Calculated properties

Task: estimate the LDA result for trigonal KRbSnCl6 (P3m1, No. 156).
Answer: atomic volume 25.6 Å^3/atom